First-principles data

We ran r2SCAN with spin–orbit coupling on CeI2Br6 (#15) and found that its valence spin splitting is 0.00 meV, its valence spin splitting coefficient α is 0.00 eV Å, its conduction spin splitting is 0.00 meV and its conduction spin splitting coefficient α is 0.00 eV Å. We ran r2SCAN with spin–orbit coupling on ordered Cs0.5Rb0.5AtO3 (#6) and found that its valence spin splitting is 330 meV, its valence spin splitting coefficient α is 1.8 eV Å, its conduction spin splitting is 640 meV and its conduction spin splitting coefficient α is 3.1 eV Å. We ran r2SCAN with spin–orbit coupling on C2H8N6O2 (Pna21) and found that its valence spin splitting is 0.00 meV and its conduction spin splitting is 0.00 meV. We ran r2SCAN with spin–orbit coupling on C12H11N3OS (#2) and found that its valence spin splitting is 0.00 meV, its valence spin splitting coefficient α is 0.00 eV Å, its conduction spin splitting is 0.00 meV and its conduction spin splitting coefficient α is 0.00 eV Å. We ran r2SCAN with spin–orbit coupling on RbMg4BiSb2 (#123) and found that its valence spin splitting is 0.00 meV, its valence spin splitting coefficient α is 0.00 eV Å, its conduction spin splitting is 0.00 meV and its conduction spin splitting coefficient α is 0.00 eV Å. When Li2PtS2 (Immm) is calculated with r2SCAN with spin–orbit coupling, the valence spin splitting is 0.00 meV, the valence spin splitting coefficient α is 0.00 eV Å, the conduction spin splitting is 0.00 meV and the conduction spin splitting coefficient α is 0.00 eV Å. When MgHg2Te3 (#36) is calculated with r2SCAN with spin–orbit coupling, the valence spin splitting is 0.00 meV, the conduction spin splitting is 0.00 meV and the conduction spin splitting coefficient α is 0.28 eV Å. When Cs2MgZn2S4 (#12) is calculated with r2SCAN with spin–orbit coupling, the valence spin splitting is 0.00 meV, the valence spin splitting coefficient α is 0.00 eV Å, the conduction spin splitting is 0.00 meV and the conduction spin splitting coefficient α is 0.00 eV Å. When KIn4I5 (#87) is calculated with r2SCAN with spin–orbit coupling, the valence spin splitting is 0.00 meV, the valence spin splitting coefficient α is 0.00 eV Å, the conduction spin splitting is 0.00 meV and the conduction spin splitting coefficient α is 0.00 eV Å. We ran r2SCAN with spin–orbit coupling on HgSnI2 (R3m) and found that its valence spin splitting is 0.00 meV and its conduction spin splitting is 0.00 meV. When La2HgI6 (#162) is calculated with r2SCAN with spin–orbit coupling, the valence spin splitting is 0.00 meV, the valence spin splitting coefficient α is 0.00 eV Å, the conduction spin splitting is 0.00 meV and the conduction spin splitting coefficient α is 0.00 eV Å. When Na4SnS4 (#114) is calculated with r2SCAN with spin–orbit coupling, the valence spin splitting is 0.00 meV and the conduction spin splitting is 0.00 meV. When Cs4SnO4 (#14) is calculated with r2SCAN with spin–orbit coupling, the valence spin splitting is 0.00 meV, the valence spin splitting coefficient α is 0.00 eV Å, the conduction spin splitting is 0.00 meV and the conduction spin splitting coefficient α is 0.00 eV Å. When ordered Cd0.5Zn0.5O (#8) is calculated with r2SCAN with spin–orbit coupling, the valence spin splitting is 5 meV, the valence spin splitting coefficient α is 0.07 eV Å and the conduction spin splitting is 0.00 meV. When RbLi2Cd2F7 (#139) is calculated with r2SCAN with spin–orbit coupling, the valence spin splitting is 0.00 meV, the valence spin splitting coefficient α is 0.00 eV Å, the conduction spin splitting is 0.00 meV and the conduction spin splitting coefficient α is 0.00 eV Å. When VCoSi (#216) is calculated with r2SCAN with spin–orbit coupling, the valence spin splitting is 6 meV and the conduction spin splitting is 0.00 meV. We ran r2SCAN with spin–orbit coupling on KTlCdBr6 (#149) and found that its valence spin splitting is 0.00 meV and its conduction spin splitting is 0.00 meV. When K2TeI2Cl4 (#87) is calculated with r2SCAN with spin–orbit coupling, the valence spin splitting is 0.00 meV, the valence spin splitting coefficient α is 0.00 eV Å, the conduction spin splitting is 0.00 meV and the conduction spin splitting coefficient α is 0.00 eV Å. We ran r2SCAN with spin–orbit coupling on Ca2ZnBiAs (#11) and found that its valence spin splitting is 0.00 meV, its valence spin splitting coefficient α is 0.00 eV Å, its conduction spin splitting is 0.00 meV and its conduction spin splitting coefficient α is 0.00 eV Å. We ran r2SCAN with spin–orbit coupling on KCuHfS3 (#63) and found that its valence spin splitting is 0.00 meV, its valence spin splitting coefficient α is 0.00 eV Å, its conduction spin splitting is 0.00 meV and its conduction spin splitting coefficient α is 0.00 eV Å. We ran r2SCAN with spin–orbit coupling on Na2BaSnO4 (#121) and found that its valence spin splitting is 16 meV, its valence spin splitting coefficient α is 0.10 eV Å and its conduction spin splitting is 0.00 meV. We ran r2SCAN with spin–orbit coupling on Ag6ClF5 (C2/m) and found that its valence spin splitting is 0.00 meV, its valence spin splitting coefficient α is 0.00 eV Å, its conduction spin splitting is 0.00 meV and its conduction spin splitting coefficient α is 0.00 eV Å. When LiI (Fm-3m) is calculated with r2SCAN with spin–orbit coupling, the valence spin splitting is 0.00 meV, the valence spin splitting coefficient α is 0.00 eV Å, the conduction spin splitting is 0.00 meV and the conduction spin splitting coefficient α is 0.00 eV Å. We ran r2SCAN with spin–orbit coupling on AgAsOF4 (#14) and found that its valence spin splitting is 0.00 meV, its valence spin splitting coefficient α is 0.00 eV Å, its conduction spin splitting is 0.00 meV and its conduction spin splitting coefficient α is 0.00 eV Å.